Computed values

wet-chemical oxidation of the germanium–silicon bond in Ge(OH)$_{2}$F–SiH$_{3}$ (SiGe cluster model) by aqueous peracetic acid, 3 further explicit waters, etchant at 1 mol/L, multistep oxidation
functional: ωB97M-V/C-PCM//B3LYP-D4
remark: this method missed its lab check
ΔG of the first intermediate (adduct) vs. separated reactants at 25 °C: 44.4 kJ mol⁻¹
Gibbs energy of the second transition state relative to the separated reactants (Si-O forms and Ge-O breaks, 25 °C): 67.7 kJ/mol
ΔG(Int2) relative to separated reactants at 25 °C, with the bond still whole: 61.8 kJ mol⁻¹
Gibbs energy of the third transition state relative to the separated reactants (Ge-O forms, Ge-Si breaks, O-O breaks and H transfer, 25 °C): 65.3 kJ/mol

pristine Rh(111), band of the bend of CH bonded to two C and Co (mixed with the C-C stretch of CH bonded to two C and Co; the 3rd highest in wavenumber of 6 such; 2 modes per cell) at the reacting site after the step CoCp(CO)2 → Co(C5H5)(CO)* + CO*, 1.0 nm² cell
functional: r2SCAN+rVV10
remark: such values missed their lab check in r2SCAN+rVV10; the product may have lower forms
min. harmonic freq. in the band: 1061 cm^-1
harmonic wavenumber of the highest mode in the band: 1069 cm^-1

the reaction SiH2(CH3)2* → SiH(CH3)2* + H* on Co(0001)
functional: r2SCAN+rVV10//rev-vdW-DF2
remark: the same calculation in rev-vdW-DF2 missed its lab check; it probably has a faster way to split; no saddle was found on the path; further bonds break past the saddle
energy barrier of the proposed pathway from the adsorbed reactant: 0.01 eV
E$_{max}$(proposed path) − E(gas-phase reactant): -0.35 eV

diffusion of the pair of substitutional P and a vacancy on Ru sites along the Σ9 (221)[1-10] symmetric tilt grain boundary in CsCl-type RuAl
functional: DFT (r2SCAN)
remark: not checked against measurements; the defect's lowest form includes an antisite, and might come apart
defect segregation energy with respect to bulk RuAl (negative = bound): -2.66 eV

monoclinic HfO2 in P21/c, Se on O's site, threefold O site, neutral, Se relaxed off the site, 1e20 defects/cm³, averaged over directions
functional: PBEsol (partly with r2SCAN force constants) + T-matrix and Boltzmann transport
remark: the same calculation in r2SCAN missed its lab check; the host's anharmonic force constants fit less well than usual
κ$_{lat}$ at 300 K with boundary scattering (L = 20 nm): 4.52 W/(m K)
κ$_{lat}$ at 300 K with boundary scattering (L = 100 nm): 6.75 W/(m K)
κ$_{lat}$ at 300 K with boundary scattering (L = 1000 nm): 9.32 W/(m K)

Si(110):H (1 H per top Si), etch step (*Si)(*SiH)Si(OH)2 + H2O(g) → (*SiH)Si(OH)3 + *SiH (H2O breaking the Si-Si back bond; once the site has reacted with 1 H2O), 1.25 nm² cell
functional: transition-state theory on HSE06-D3(BJ)//r2SCAN+rVV10
remark: r2SCAN+rVV10 missed its lab check on barriers
common logarithm of the rate in s⁻¹ per empty site for crossing the barrier from the gas at 1 Torr and 25 °C: -9.2
common logarithm of the rate in s⁻¹ per empty site for crossing the barrier from the gas at 1 Torr and 250 °C: -4.0
common logarithm of the rate in s⁻¹ per empty site for crossing the barrier from the gas at 1 Torr and 600 °C: -1.1
log₁₀[k(25 °C)/s⁻¹] for reaction from the adsorbed complex: -5.9
log₁₀[k(250 °C)/s⁻¹] for reaction from the adsorbed complex: 2.2
log₁₀[k(600 °C)/s⁻¹] for reaction from the adsorbed complex: 6.5

interstitial Rh in amorphous BN with sp²-hybridized bonding, charge 0, mean over cells' lowest sites
functional: DFT (r2SCAN)
remark: the glass is a bond-switching model; the guest binds to a flaw of the glass in some cells
electrons lost by Rh according to Bader charge analysis: 0.21 e
total spin moment of the cell: 1 μ_B

α-Al$_{2}$O$_{3}$(0001) (hydroxylated, bridging OH: 15.3 nm⁻²), band of the symmetric Si-C stretch of CH3 bonded to Si (one mode per cell) at the reacting site before the step O-SiMe3* + ZnEt2 → O-ZnEt* + SiMe3Et (earlier: SiMe3(NMe2) binds at O-H and loses NMe2 as HNMe2), 1.4 nm² cell
functional: rev-vdW-DF2
remark: not checked against measurements
IR intensity per cell with the field normal to the surface: 12 km/mol

nickel disilicide (NiSi$_{2}$) in Fm-3m, random substitution of nickel by tungsten, 12.1 per 100 lattice sites, or 36% of the Ni sites
functional: r2SCAN on PBEsol geometries
remark: many defects may have changed form on relaxing; a cell changed shape, which a film might not allow; not fully relaxed
rough proportion of the projected density of states (PDOS) at the Fermi energy due to nickel: 33 %
rough proportion of the projected density of states (PDOS) at the Fermi energy due to silicon: 24 %
rough proportion of the projected density of states (PDOS) at the Fermi energy due to tungsten: 44 %

Ir diffusing along the (10-12)[1-210] STGB of hcp Ru
functional: DFT (r2SCAN)
remark: this method missed its lab check
energy change on segregation from the lowest-energy site in bulk Ru (negative if energetically favourable): 0.03 eV

bare (110)-oriented GaAs substrate, etch step *AsH2 + *AsH → *As + AsH3(g) (AsH3 forming from AsH2 and a neighbouring AsH; once the site has reacted with 3 HCl), 1.35 nm² cell
functional: RPBE//r2SCAN+rVV10
remark: not checked against measurements; a better way to the gas may need less; the initial surface may have a lower form
overall activation barrier including desorption (largest uphill energy difference from any state to a later one): 1.38 eV

SiH$_{2}$Cl$_{2}$* → SiH$_{2}$Cl* + Cl* on Si-terminated TaSi$_{2}$(10-12) with 11.8 Si/nm² preadsorbed, 1.53 nm² cell
functional: harmonic transition-state theory on r2SCAN+rVV10//rev-vdW-DF2
remark: the same calculation in rev-vdW-DF2 missed its lab check on clean surfaces' barriers
lg(k$_{fwd}$/s⁻¹) at 200 °C: 4.8
lg(k$_{fwd}$/s⁻¹) at 300 °C: 6.1
lg(k$_{fwd}$/s⁻¹) at 400 °C: 7.0
log10 of the reverse rate constant in s⁻¹ at 300 °C, per site at unit coverages: -4.4
log10 of the reactive uptake coefficient per gas-surface collision at T = 300 °C: -5.8

a-Hf$_{2}$Si$_{2}$O$_{5}$N$_{2}$, reaction Hf-N + H2 → Hf-H + H-N of one molecule with one Hf-N bond, at one 2.22 Å bond picked as typical, with the attacked Hf bonded to 3 O and 4 N, and the leaving N to 4 Hf at angles of 94°, 112° and 113° to the bond
functional: r2SCAN on r2SCAN+rVV10 geometries
remark: the same calculation in r2SCAN+rVV10 missed its lab check on reaction energies; a learned potential made the glass; other bonds change too; the search is unsure in glasses with a metal; the attacked bond doesn't fully break; includes a lasting rearrangement of the glass
energy of reaction from the separated gas molecule and glass, negative when energetically favored: 1.60 eV

reactant complex of the gas-phase ligand exchange Ti(N(CH3)2)2Cl2 + Al(CH3)3 → Ti(N(CH3)2)(CH3)Cl2 + Al(N(CH3)2)(CH3)2, singlet
functional: PW6B95-D3(BJ)//ωB97X-D3(BJ)
remark: not checked against measurements
H$_{rel}$ (298 K, separated reactants as zero): -77.6 kJ mol⁻¹

gas-phase abstraction Ir(Me-amd)(CO)$_{2}$ + H → Ir(CH$_{3}$NC(CH$_{3}$)NCH$_{2}$)(CO)$_{2}$ + H$_{2}$, Me-amd: N,N'-dimethylacetamidinate
functional: r2SCAN-D4//ωB97X-D3(BJ)
remark: the same calculation in ωB97M-V missed its lab check on transition metals' reaction enthalpies
ΔH$_{r}$(T = 298 K): -82.0 kJ mol⁻¹

bare β-Si3N4(0001), C atom (in C11H22HfN3; bonded to H, 2 C and Hf; one of 4 alike) of reacted HfCp(NMe2)3 (split into C11H22HfN3 (on N and Si) and H (on N)), coverage 0.67 per nm²
functional: r2SCAN ΔSCF on r2SCAN+rVV10 geometries
remark: its lab check passed, but had no case like this; the surface is metastable, as it has a lower form; other products may be lower
C 1s binding energy (referenced to the vacuum level of the adsorbate-free surface, calibrated to one measured line): 290.26 eV

ruthenium monosilicide (RuSi) in Pm-3m, $\mathrm{Sc_{Ru}}$
functional: DFT (r2SCAN)
remark: not checked against measurements; may not be converged with the cell's size
solution energy of Sc relative to bulk Sc and bulk Ru: 2.17 eV

bare (-111) surface of monoclinic ZrO$_{2}$, Cl atom (in Cl3Si; bonded to Si, and to Zr of the surface; Cl-Si 2.13 Å, Cl-surface Zr 3.11 Å) of the adsorbed product of the step SiCl3* → SiCl2* + Cl* (earlier: Si2Cl6 dissociates at its bond to SiCl3; SiCl3 = trichlorosilyl), coverage 0.75 per nm²
functional: PBEsol ΔSCF on r2SCAN+rVV10 geometries
remark: its lab check passed, but had no case like this; the product may have lower forms
Cl 2p3/2 binding energy (referenced to the vacuum level of the adsorbate-free surface, calibrated to one measured line): 203.79 eV

hydroxylated wurtzite ZnO(0001), with 5.6 bridging OH per nm², Cl atom (bonded to O and Zn of the surface; accepting an H bond from O) of reacted Cl2 (split into Cl (on Zn) and Cl (on O and Zn)), coverage 0.92 per nm²
functional: r2SCAN ΔSCF on r2SCAN+rVV10 geometries
remark: its lab check passed, but had no case like this; the slab has an unscreened polarization field; the slab's own field lowers the top's lines by roughly 0.2 eV against the substrate's; other products may be lower; less sure, as electrons probably drifted into a level that the hole pulls down
Cl 2p3/2 binding energy (referenced to the vacuum level of the adsorbate-free surface, calibrated to one measured line): 203.93 eV

ordered Hf$_{0.5}$Zr$_{0.5}$O$_{2}$ in Pc, ($\mathrm{Si_{Hf}}$ + $\mathrm{V_{Hf}}$) complex, polar orthorhombic phase, Hf and Zr in alternate (001) planes, charge -4, C1 symmetry, local vibrational mode: the highest of 3, mainly a stretch of O-Si
functional: HSE06 at r2SCAN's lattice
remark: its lab check passed, but had no case like this
vibrational frequency in the harmonic approximation: 1052 cm^-1

zirconium disilicide (ZrSi$_{2}$) in Cmcm, freestanding nanowire (growth direction [100], diameter 0.93 nm), 15 atoms per repeat, as Zr5Si10
functional: DFT (r2SCAN)
fraction of bulk bonds broken in the ideal cut (bond cutoff 3.27 Å): 26 %
fraction of atoms with CN < CN_bulk in the ideal bulk-truncated structure: 73 %

orthorhombic (Pca2_1) HfO$_{2}$(001) ferroelectric capacitor with Hf-terminated HfN(111) electrodes at zero bias, 8 cation planes thick, rock-salt HfN strained to fit the film, abrupt single-domain model, polarization counted from cubic fluorite
functional: r2SCAN+rVV10
remark: the same calculation in HSE06 missed its lab check; the electrode is strained by up to 5.8%
Φ$_{n}$ (P pointing away from the interface): 1.12 eV
electron barrier height for polarization directed toward the interface: 1.84 eV
p-type Schottky barrier with polarisation pointing away from the interface: 3.88 eV
hole Schottky barrier height with polarization pointing toward the interface: 3.16 eV

non-crystalline In-Zn oxide of metal composition In:Zn = 1:1, Zn atom (bonded to 4 O; 2.84 Å from the defect) at an O vacancy holding one H (charge -1; as H on metal; the missing O was bonded to 1 In and 2 Zn; nearest metals Zn at 1.7 Å, Zn at 1.9 Å, In at 2.1 Å, Zn at 3.3 Å and Zn at 3.5 Å)
functional: DFT (r2SCAN)
remark: such values missed their lab check; a learned potential made the glass; it may ionize in a larger cell; metals trap two of the electrons, and in HSE06 such forms are almost never as stable as charge +1
nuclear quadrupole coupling constant C_Q of ⁶⁷Zn: 16.4 MHz
electric field gradient asymmetry parameter: 0.34

Al2O3 on As-terminated In0.5Ga0.5As(001), Ga atom (bonded to 3 As at 2.41 to 2.45 Å; 3.5 Å from the defect's centre; 2.9 Å into the In0.5Ga0.5As from the interface) at an As dangling bond (backed by one As, one Ga and one In) with O in place of the As (charge 0; 1.5 Å into the In0.5Ga0.5As from the interface) in a stack
functional: r2SCAN ΔSCF on HSE06 geometries
remark: atoms' shifts narrowly missed their lab check; one small model of the interface; the alloy is an ordered stand-in
Ga 2p binding energy shift with respect to the same atom without the defect: 0.27 eV

non-crystalline In-Zn oxide of metal composition In:Zn = 5:1, O atom (neighbours In at 2.10 Å (which has 5 O), In at 2.11 Å (6 O), In at 2.14 Å (5 O), In at 2.34 Å (6 O); 2.11 Å from the defect) at an O vacancy (charge +2; the missing O was bonded to 4 In; nearest metals In at 2.1 Å, In at 2.4 Å, In at 2.6 Å, In at 3.1 Å and In at 3.1 Å)
functional: DFT (r2SCAN)
remark: not checked against measurements; a learned potential made the glass; without the cell's charged background, about 0.2 eV higher per unit of positive charge; with the core hole its sign may differ
initial-state O 1s core-level binding energy shift relative to the O average in the defect-free film: 0.71 eV
initial-state O 1s core-level shift (CLS) from the same atom's binding energy in the pristine structure: 0.86 eV

polar orthorhombic (Pca21) Hf0.5Zr0.5O2 with Mg on 6.25% of the cation sites and Nb on 12.5% of the cation sites, stress-free, one quasi-random Hf13Zr13Nb4Mg2O64 cell, single domain, axis 1 the long one and 3 along the polarization as counted from fluorite
functional: hybrid DFT (HSE06)
remark: not checked against measurements
elastic modulus C44: 86 GPa
elastic modulus C55: 73 GPa
elastic modulus C66: 114 GPa

K-for-Ti substitution in amorphous Ti$_{38}$B$_{25}$N$_{37}$, mean over sites
functional: PBEsol on r2SCAN geometries
remark: not checked against measurements; a learned potential made the glass; only 1 site gave a value; sites were chosen for an easy hop of the host's atom
barrier to jump into a neighbouring Ti vacancy: 0.15 eV

4H-carborundum, ($\mathrm{C_{Si}}$ + $\mathrm{V_{Si}}$) complex, on the hexagonal site of Si and the quasi-cubic site of Si, net spin 3 μB at charge -1 and 2 μB at charge -2
functional: DFT (r2SCAN)
remark: the spin is unsure; such barriers missed their lab check, and real ones can be far lower
Marcus barrier for electron capture in charge state -1: 0.10 eV

Cu$_{2}$Al$_{3}$ in P-3m1, freestanding 2.91-nm-thick (10-10)-oriented thin film, 25 atomic layers, both faces Al-terminated, 300 K, current along [1-210]
functional: PBEsol on rescaled r2SCAN geometries
remark: not checked against measurements
ballistic conductance per unit width G/W: 20.6 G₀/nm
area-normalized ballistic conductance: 0.549 ×10¹⁵ S/m²
area-normalized ballistic conductance relative to bulk: 0.946
conductivity relative to bulk at the same constant relaxation time: 0.740

vapor-phase ligand metathesis of Si(CH$_{3}$)(OCH$_{3}$)$_{3}$ with Al(CH$_{3}$)$_{3}$ giving Si(CH$_{3}$)$_{2}$(OCH$_{3}$)$_{2}$ and Al(CH$_{3}$O)(CH$_{3}$)$_{2}$
functional: r2SCAN-D4//ωB97X-D3(BJ)
remark: not checked against measurements
ΔH$_{r}$(T = 298 K): -31.2 kJ mol⁻¹

wurtzite AlN in P63mc, Ge on Al's site next to Zn on Al's site, charge -1, spin 1/2, about C1 symmetry, nucleus: N with 3 Al at 1.87 to 1.89 Å and 1 Ge at 1.99 Å, 1.99 Å from the atom with the most spin
functional: hybrid DFT (HSE06)
remark: this charge is never the stable one
¹⁴N isotropic hyperfine coupling constant: 76.7 MHz
axial part b of the ¹⁴N hyperfine interaction (A∥ = a$_{iso}$ + 2b): 6.52 MHz
¹⁴N quadrupole coupling constant e²qQ/h: 1.40 MHz
asymmetry parameter η: 0.20
site spin magnetisation (Voronoi-cell integration): 0.149 electrons
s contribution to the site's PAW-sphere spin magnetisation: 0.025 electrons

hexagonal boron nitride, $\mathrm{Be_{B}}$, net spin 1 μB at charge 0 and 0 μB at charge -1
functional: HISS
remark: such values missed their lab check
vertical transition energy for radiative electron capture, initial charge state 0: 4.66 eV
E$_{abs}$ for electron photoemission to the conduction band from q = -1 (vertical): 5.71 eV
vertical photoluminescence energy for hole capture at charge -1: 0.55 eV
vertical valence-band-to-defect transition energy, initial charge 0: 1.60 eV